Computed values

* beta-Ga2O3 (space group C2/m, No. 12), N_O–Ga_i pair, charge +1, spin 1/2, on the O site with 3 Ga at a mean 1.87 Å, about Cs symmetry, nucleus: Ga with 4 O at 1.85 to 2.14 Å and 1 Ga at 2.52 Å, part of the defect, 2.52 Å from the atom with the most spin: r²SCAN on HSE06 geometries (remark: this charge is never the stable one; the isotropic part lacks core polarization; in a test radical the isotropic part was over 25% off the all-electron value) ⁶⁹Ga isotropic hyperfine coupling 1155 MHz, anisotropic part (A∥ − a_iso)/2 of the ⁶⁹Ga hyperfine interaction 50.9 MHz
* O interstitial defect near the Al2SiO5–GaN(0001) interface, 1.3 Å into the GaN from interface 2, the N face, (000-1), of GaN against Al2SiO5, bonded to 4 Ga at charge +2, bonded to 3 Ga at charge -2, Fermi level at the VBM of GaN, against O2 molecules: DFT (r2SCAN) (remark: one site in one model; includes a wider rearrangement of the stack; the defect moves or rebonds away from this site; its depth differs with its charge; not checked against measurements) E_f (q = +2) -1.15 eV
* ZnO(10-10) (wurtzite), hydroxylated, with 3.0 terminal OH/nm², 3.0 bridging OH/nm² and 3.0 H2O/nm², N atom (in C4H12NSi; bonded to 2 C and Si) of the adsorbed product of the step O-H* + SiH2(NEt2)2 → O-SiH2(NEt2)* + HNEt2, areal coverage of 0.75 per square nanometer: HSE06 ΔSCF on r²SCAN+rVV10 geometries (remark: not checked against measurements; the product may have lower forms) N 1s CLS vs. N bonded to 2 C and Si in gaseous SiH2[N(C2H5)2]2 -0.76 eV
* Hf replacing In near the interface of an amorphous HfO2 layer on amorphous In3GaZn2O8, z = 1.5 Å into a-In3GaZn2O8 (z = 0 at interface 1), bonding neighbors: 5 O: TASK (remark: one site in one model; shallow levels aren't counted) only stable charge state within the gap of amorphous In3GaZn2O8 1 e
* o-HfO2 (space group Pca2_1, No. 29), Si_Hf–V_O pair, charge +1, spin 1/2, on the O site with 4 Hf at a mean 2.18 Å, about C1 symmetry, nucleus: O with 3 Hf at 2.04 to 2.14 Å, 5.08 Å from the atom with the most spin: r²SCAN on HSE06 geometries (remark: the electron may be partly the host's own) ¹⁷O quadrupole coupling constant 1.91 MHz, integrated spin magnetization in the atom's Voronoi volume 0.013 electrons
* ScAl7N8 (space group Cm, No. 8), Pb_Al center, ordered compound, not a random alloy, Wyckoff site 2a, 4 × N at d_avg = 1.91 Å, Δμi = 0 for every element i (relative to the pure element): r²SCAN with HSE06 band edges (remark: not converged with the cell's size; not checked against measurements) formation energy with the Fermi level at midgap 6.04 eV, preferred defect charge q with the electron chemical potential at mid-gap 1 e
* TaB2 (space group P6/mmm, No. 191), C_i center, preferred site, C from CH4 with H2 evolution: RPBE on rescaled r²SCAN geometries (remark: not checked against measurements; the real crystal is probably full of vacancies, unlike this ideal one) E_sol (no ZPE) 6.75 eV, solution energy E_sol with r²SCAN ZPE 6.25 eV
* HCN(a) → CN(a) + H(a) on RuAl(110)-Al/Ru: r²SCAN+rVV10//rev-vdW-DF2 (remark: not checked against measurements; the slab's lower magnetic state isn't used) energy of reaction with all species adsorbed separately 0.06 eV
* bixbyite In2O3 (space group Ia-3, No. 206), N_O–V_O pair, μ_tot(q = +2) = 1 μB, μ_tot(q = +1) = 0 μB, q = +2 in a metastable atomic configuration: DD-r²SCAN (remark: one charge is never the lowest (negative U)) (+2/+1) level relative to the valence band maximum 1.46 eV, (+2/+1) level's depth below the conduction band minimum 2.06 eV
* Zn_6 on single-layer MoTe2, lowest-energy structure found, unreacted with the surface: HSE06+D3(BJ)//r²SCAN+rVV10 (remark: the same calculation in r2SCAN+rVV10 missed its lab check; a larger cell may hold a lower, longer shape) energy per atom to break the cluster up completely into isolated adatoms on the surface 0.12 eV, E_bind per atom, free-atom reference (positive = stable) 0.59 eV, E_4 + E_2 − EN (adsorbed clusters, N the total number of atoms) 0.48 eV
* reaction tmm* → CH2CCH2* + CH2* on Hf/N-terminated HfN(100), tmm: trimethylenemethane: rev-vdW-DF2 (remark: this method missed its lab check) transition-state energy relative to the adsorbed reactant 2.09 eV
* Ru (space group P6_3/mmc, No. 194), randomly distributed Ar_Ru substitutional defects, c = 3.1/100 per lattice site: r²SCAN on PBEsol geometries approx. Ru share of PDOS(EF) 99 %, approx. Ar share of PDOS(EF) 1 %
* am-InGaZnO4, O atom (bonded to 3 In and 1 Zn; 4.00 Å from the defect) at an O vacancy with one H 4.0 Å away (charge -1; as H on metal; the missing O was bonded to 1 In, 1 Ga and 1 Zn; the metals nearest to the vacant site are Ga at 1.4 Å, In at 1.7 Å, Zn at 2.2 Å, Zn at 3.3 Å and In at 3.5 Å): DFT (r2SCAN) (remark: not checked against measurements; a learned potential made the glass; metals trap two of the electrons, and in HSE06 such forms are almost never as stable as charge +1; without the cell's charged background, about 0.2 eV higher per unit of positive charge; with the core hole its sign may differ) initial-state O 1s core-level binding energy shift relative to the O average in the defect-free film 0.15 eV, initial-state oxygen 1s core-electron binding energy minus that of the same atom without the defect 0.07 eV
* three-Ga-backed N dangling-bond trap near Si3N4 on polar-face Al0.25Ga0.75N, 0.9 Å into the Al0.25Ga0.75N from interface 2, the N face, (000-1), of Al0.25Ga0.75N against Si3N4, total charge 0, reaction: N-H → bare N + H on a nearby anion: DFT (r2SCAN) (remark: one path at one site in one model; only H's modes are counted; not checked against measurements) forward-barrier shift from zero-point motion with hydrogen -0.147 eV, ΔE_ZPE‡ (forward, D) -0.104 eV, zero-point vibrational energy correction to the reverse activation barrier, ordinary hydrogen (¹H) -0.136 eV, ZPE(transition state) − ZPE(final state) for deuterium -0.096 eV, reaction-energy shift from zero-point motion for ¹H -0.011 eV, zero-point vibrational energy (ZPVE) correction to the energy of reaction, deuterium case -0.008 eV
* freestanding Hf0.5Zr0.5O2 membrane with (001) faces and 6 cation layers, derived from the monoclinic P21/c polymorph, alternate Hf and Zr planes, 2×1 cell, no passivation, 2 Sm for Hf and 1 V_O per 53 Å² of cell area, dopants in the innermost layers: r²SCAN+rVV10 (remark: not checked against measurements) average bond-vector distortion on doping, cation layer 1 counted from the higher-vacuum-level face of the undoped film 0.31 angstrom, average bond-vector distortion on doping, cation layer 2 counted from the higher-vacuum-level face of the undoped film 0.51 angstrom, average bond-vector distortion on doping, cation layer 3 counted from the higher-vacuum-level face of the undoped film 0.56 angstrom, average bond-vector distortion on doping, cation layer 4 counted from the higher-vacuum-level face of the undoped film 0.21 angstrom, average bond-vector distortion on doping, cation layer 5 counted from the higher-vacuum-level face of the undoped film 0.09 angstrom, average bond-vector distortion on doping, cation layer 6 counted from the higher-vacuum-level face of the undoped film 0.06 angstrom
* zinc blende GaAs (space group F-43m, No. 216), Ga_As–N_As pair, charge -1, spin 1/2, about C1 symmetry, nucleus: Ga with 1 Ga at 2.45 Å and 3 As at 2.47 to 2.50 Å, 2.45 Å from the atom with the most spin: r²SCAN on HSE06 geometries integrated spin magnetization in the atom's Voronoi volume 0.064 electrons
* gas-phase ligand exchange NbH3Cp2 + AlCl3 → NbH3CpCl + AlCpCl2: transition-state theory with Eckart tunneling on PBE0-D3(BJ)//ωB97X-D3(BJ) (remark: not checked against measurements; the pair may be trapped as a complex) base-10 logarithm of the limiting high-pressure rate constant k∞ in cm³ molecule⁻¹ s⁻¹ at 100 °C -25.3, base-10 logarithm of the limiting high-pressure rate constant k∞ in cm³ molecule⁻¹ s⁻¹ at 200 °C -22.4, base-10 logarithm of the limiting high-pressure rate constant k∞ in cm³ molecule⁻¹ s⁻¹ at 300 °C -21.1, base-10 logarithm of the limiting high-pressure rate constant k∞ in cm³ molecule⁻¹ s⁻¹ at 400 °C -20.1
* an N vacancy near the interface of SiO2 on the polar faces of Al0.25Ga0.75N, 3.9 Å into the Al0.25Ga0.75N from interface 1, the metal face, (0001), of Al0.25Ga0.75N against SiO2, at a site bonded to 2 Al + 2 Ga: TASK (remark: one site in one model; a metastable level in HSE06; includes a wider rearrangement of the stack; not converged with the cell's size; an unsure charge correction; the same calculation in HSE06 missed its lab check) Et − Ev (+3/+2), Al0.25Ga0.75N 0.16 eV
* Mg-Hf co-doped wurtzite AlN with 8.33% Mg and 8.33% Hf on the cation sites, (0001) film, equibiaxial strain -2%, one SQS realization (Al40Mg4Hf4N48), lowest unconstrained path found for polarization switching in 48 f.u.: HSE06 on r²SCAN+rVV10 geometries calculated bandgap energy (at the transition state) 3.72 eV
* Tl-doped GaSb (F-43m, 5.5×10²⁰ cm⁻³, 3.12% of Ga sites substituted), periodically arranged neutral impurities, cell dimensions from r2SCAN+rVV10 for the undoped crystal, no spin-orbit interaction: DFT (r2SCAN) (remark: not checked against measurements) ratio of doped to pristine conduction band velocity where EF would lie with one electron per dopant, corrected for the array's zone folding 1, spectral weight of the unfolded conduction band at the hypothetical EF for n = N_dopant 99 %, relative Tl weight in conduction-band states at the one-electron-per-dopant filling level 1.9 %, conduction-band character from the original atom on the dopant site before substitution, at the one-electron-per-dopant Fermi level 1.5 %
* ZrSiO4 (space group I41/amd), Cl migration by the interstitial mechanism, path: the lowest for long-range travel along one line, charge +1: hybrid DFT (HSE06) (remark: a rival form or path lies close; not checked against measurements) migration volume (positive if pressure raises the barrier) 3.7 Å3, strain derivative of the migration barrier for biaxial strain in the (001) plane (tensile positive) -125 meV/%, lower limit over orientations of the slope of hopping barrier versus tensile strain, uniaxial loading along [100] -189 meV/%, upper limit over orientations of the slope of hopping barrier versus tensile strain, uniaxial loading along [100] 69 meV/%
* the gas-phase protolysis TiHF3 + H2 → TiH2F2 + HF: collision-limit rate theory on r²SCAN-D4//ωB97X-D3(BJ) (remark: the same calculation in ωB97M-V missed its lab check on rates; no saddle was found, and the real rate may be far lower) base-10 logarithm of an upper limit to the limiting high-pressure rate constant k∞ in cm³ molecule⁻¹ s⁻¹ at 100 °C -39.3, base-10 logarithm of an upper limit to the limiting high-pressure rate constant k∞ in cm³ molecule⁻¹ s⁻¹ at 200 °C -32.6, base-10 logarithm of an upper limit to the limiting high-pressure rate constant k∞ in cm³ molecule⁻¹ s⁻¹ at 300 °C -28.3, base-10 logarithm of an upper limit to the limiting high-pressure rate constant k∞ in cm³ molecule⁻¹ s⁻¹ at 400 °C -25.3
* hydrolytic cleavage of the silicon–oxygen bond of the SiO2 model compound SiF3-OSi(OH)3 by H3O⁺ in aqueous acid, microsolvated by 4 extra waters, 1 mol/L etchant, associative route: r²SCAN-D4/SMD//B3LYP-D4 (remark: this method missed its lab check; probably too high, as the hydronium must stay beside the bond) free energy of the pre-reaction complex with respect to the isolated reactants at 25 °C 18.5 kJ mol⁻¹, Gibbs free energy of the first transition state (Si-O bond formation) relative to the separated reactants at 25 °C 33.7 kJ mol⁻¹, free-energy difference at 25 °C (first intermediate, an adduct, minus separated reactants) 24.6 kJ mol⁻¹, second-intermediate free energy referenced to the free reactants (adduct, 25 °C) 29.0 kJ mol⁻¹, Gibbs free energy of TS3 (H transfer) relative to the separated reactants at 25 °C 40.8 kJ mol⁻¹, Gibbs free energy of the third intermediate (adduct) relative to the separated reactants at 25 °C 43.2 kJ mol⁻¹
* tin-doped InAlP2 (P-4m2) containing 6.8×10²⁰ cm⁻³ of substitutional Sn_Al (6.25% of that sublattice), ordered alloy, periodically repeated neutral dopants, lattice constants fixed at the undoped r2SCAN values, no SOC: HSE06 on r²SCAN geometries (remark: not checked against measurements) total moment μ_tot per dopant 1 μ_B, μ(Sn) 0.17 μ_B, magnetization on the sites adjacent to Sn 0.33 μ_B
* Si(001)-(2×1) slab with the remaining surface sites passivated by hydrogen, band of the Si-O stretch of OH bonded to Si (mixed with the bend of OH bonded to Si; motion of the slab's own bonds; the higher in wavenumber of 2 such; one mode per cell) at the reacting site after the step H2O(g) → OH* + H* (at the two atoms of one dimer (bare Si and bare Ge)), in-plane cell area of 2.4 nm²: DFT-PBEsol (remark: the product may have lower forms) average length of the stretching bonds 1.669 angstrom
* RuSi (space group Pm-3m, No. 221), Br_i diffusion, via kick-out of Si by Br, p(Br2) = 1 bar, assuming the dilute limit and no compound formation: RPBE + harmonic transition-state theory on rescaled r²SCAN geometries and vibrations (remark: not checked against measurements; the small cell strains the interstitial, raising its energy; the small cell strains the saddle, raising its energy; one saddle of the network is mostly a move of host atoms, with an assumed prefactor; the barrier differs much at the rougher settings that chose the path) log10 P (permeability in atoms/m/s, T = 100 °C) -135.4, log10 P (permeability in atoms/m/s, T = 400 °C) -67.2, log10 P (permeability in atoms/m/s, T = 800 °C) -35.5
* hydroxylated m-ZrO2(-111) surface with 2.3 nm⁻² terminal OH, 2.3 nm⁻² bridging OH and 2.3 nm⁻² H2O, reaction O-H* + AlCl3 → O-AlCl2* + HCl (first ligand exchange), in-plane supercell area of 1.33 nm²: r²SCAN+rVV10 (remark: includes a rearrangement of the surface) zero-point energy correction to the adsorption energy before reaction 0.01 eV
* a-InGaZnO (In:Ga:Zn = 1:4:1), In atom (bonded to 5 O; 3.68 Å from the defect) at an O vacancy (charge +2; the missing O was bonded to 2 Ga and 1 Zn; nearest metals Ga at 1.9 Å, Zn at 2.1 Å, Ga at 2.6 Å, Ga at 3.4 Å and Ga at 3.4 Å): DFT (r2SCAN) (remark: not checked against measurements; a learned potential made the glass; includes a lasting rearrangement of the glass; without the cell's charged background, about 0.2 eV higher per unit of positive charge; with the core hole its sign may differ) initial-state In 1s core-level binding energy shift relative to the In average in the defect-free film -0.25 eV, initial-state indium 1s core-electron binding energy minus that of the same atom without the defect 0.19 eV
* amorphous In-Ga oxide (In:Ga = 1:5), Ga atom (bonded to 4 O; to 5 O without the defect; 2.49 Å from the defect) at an O vacancy (charge +2; the missing O was bonded to 3 Ga; nearest metals Ga at 2.1 Å, Ga at 2.5 Å, Ga at 2.8 Å, Ga at 3.1 Å and Ga at 3.2 Å): HSE06 on r²SCAN geometries (remark: such values missed their lab check; a learned potential made the glass) C_Q (e²qQ/h) of ⁷¹Ga 17.5 MHz
* tetragonal SrTiO3 (space group I4/mcm), Mn on Ti's site, charge 0, spin 3/2, about C1 symmetry, nucleus: O with 1 Ti at 1.91 Å, 1 Mn at 1.96 Å and 3 Sr at 2.68 to 2.77 Å, 1.96 Å from the atom with the most spin: hybrid DFT (HSE06) (remark: some of the distortion may be the host's own; its structure isn't quite that of the measured centre) PAW-sphere p spin population of the atom -0.006 electrons
* TiAlN2 (space group I41/amd), He trapped at a vacancy of Ti, He next to 6 N, one Al atom moved from its own site to a site of Ti: r²SCAN+rVV10 on rescaled r²SCAN geometries (remark: not checked against measurements; the lone vacancy reconstructs, with one Al atom moved from its own site to a site of Ti) ZPE-uncorrected E_bind(He_i–vacancy) with attraction taken as positive 4.03 eV, He–vacancy binding energy (relative to interstitial He, positive for attraction, with r2SCAN ZPE correction) 4.08 eV
* reaction CuI(g) + SiHCl3(g) → Cu(SiCl3)(g) + HI(g): ωB97M-V//ωB97X-D3(BJ) (remark: not checked against measurements) heat of reaction ΔH at 298 K 93.6 kJ mol⁻¹, reaction free energy ΔG at 100 °C and 1 bar 94.9 kJ mol⁻¹, reaction free energy ΔG at 200 °C and 1 bar 95.5 kJ mol⁻¹, reaction free energy ΔG at 300 °C and 1 bar 96.0 kJ mol⁻¹, reaction free energy ΔG at 400 °C and 1 bar 96.6 kJ mol⁻¹